compound  space group  theory  result
tetragonal UOs₂Si₂  I4/mmm  r²SCAN  elastic shear modulus 101 GPa; modulus of elasticity 258 GPa; Poisson coefficient 0.27; volumetric mass density 13.4 g/cm3; bulk modulus under hydrostatic loading 189 GPa; elastic anisotropy (universal index) 0.16
rhombohedral K₈H₃Cl₄F  R-3m  r2SCAN+rVV10  valence-band separation E_v1 − E_v2 0.00 eV
Na2CrPN4  I-4  r²SCAN  magnetic moment 0.1 μB per atom
ZrRhB4  Pbam  r²SCAN  ⟨V_Bader⟩(Zr) 11.8 Å^3; ⟨V_Bader⟩(Rh) 13.4 Å^3; ⟨V_Bader⟩(B) 8.0 Å^3
cubic MnNiRhZn  F-43m  r²SCAN  ΔE_f -0.4 eV atom⁻¹
tetragonal K₇O₂Br₃  I4/mmm  r2SCAN+rVV10  nearest-neighbour K–O distance 2.52 angstrom; nearest-neighbour K–Br distance 3.30 angstrom
tetragonal Ti₃Rh₂Ir  P4/mmm  r²SCAN  mean net atomic charge of Ti from Bader analysis 1.46 e; mean net atomic charge of Rh from Bader analysis -1.40 e; mean net atomic charge of Ir from Bader analysis -1.60 e
monoclinic Y₂NiPt  P2₁/m  r²SCAN  free-carrier plasma frequency 3.54 eV; RMS Fermi velocity 3.88 ×10⁵ m/s; ρ·λ 16.1 ×10⁻¹⁶ Ω m²; minimum unscreened plasma frequency 2.81 eV; largest intraband plasma frequency 4.05 eV; ρλ along the most favorable axis 12.9 ×10⁻¹⁶ Ω m²
tetragonal Ba₂HfNbN₄  P4mm  r²SCAN  EFG tensor eigenvalue V_zz for Hf 9.38 ×10²¹ V/m²; EFG asymmetry (Hf) 0.00; magnitude of the Hf quadrupole coupling constant 764 MHz; highest Hf NQR frequency 164 MHz; EFG tensor eigenvalue V_zz for Nb 10.4 ×10²¹ V/m²; EFG asymmetry (Nb) 0.00
triclinic KHg₂PdBr₈  P-1  r2SCAN+rVV10  spacing between the uppermost valence band and the next one of like spin 0.27 eV
Tl3Zn2Cl2F5  I4/mmm  r2SCAN+rVV10  E above hull 37 meV/atom; cohesive energy 3.47 eV atom⁻¹; volumetric mass density 7.14 g/cm3; formation enthalpy with spin-orbit coupling -1.967 eV atom⁻¹
orthorhombic Ti₃P₂  Pnma  r²SCAN  titanium 3d occupation number per atom 3.0; mean energy of the filled titanium 3d states measured from the Fermi level -2.11 eV; phosphorus 3p occupation number per atom 3.9; mean energy of the filled phosphorus 3p states measured from the Fermi level -4.10 eV